DFT results

Calculations on Pt4Rh4Nb in I4/mmm with r²SCAN yield a Vzz at the Pt nucleus of -1.94 ×10²¹ V/m² and a Pt quadrupolar asymmetry parameter ηQ of 0.33.

Calculations on Pt6CuGa in Fm-3m with r²SCAN yield a Vzz at the Pt nucleus of -8.80 ×10²¹ V/m² and a Pt quadrupolar asymmetry parameter ηQ of 0.39.